DFT results

Calculations on AuSbPBr in P3m1, trigonal with PBE+D3(BJ) (remark: doubtful) yield a shortest distance from Au to its first shell of neighbours of 2.211 Å.